Computed values

We ran HSE06 hybrid DFT on a C substitutional on As (C_As) in hexagonal sodium arsenide (Na3As) [P6_3/mmc] and found that its transition level ε(2+/+) measured from the VBM is 0.60 eV, its transition level ε(2+/+) measured down from the CBM is 0.14 eV, its transition level ε(+/0) measured from the VBM is 0.71 eV and its transition level ε(+/0) measured down from the CBM is 0.03 eV.
When the 197Au Mössbauer spectrum of hexagonal AuC2InNb4 [P-6m2] is calculated with r2SCAN meta-GGA, the quadrupole splitting ΔEQ of Au is -3.76 mm/s, the gold electric field gradient (Vzz) is -35.4 ×10²¹ V/m² and the quadrupole asymmetry parameter for gold is 0.00.
We ran r2SCAN meta-GGA on the 193Ir Mössbauer spectrum of rhombohedral Ir6Ta7 [R-3m] and found that its quadrupole splitting ΔEQ of Ir is -2.84 mm/s, its iridium electric field gradient (Vzz) is -18.3 ×10²¹ V/m² and its quadrupole asymmetry parameter for iridium is 0.20.
We ran r2SCAN + SOC on tetragonal F7Mn2Rb3 [I4/mmm] and found that its E_MCA is 0.019 meV per magnetic atom.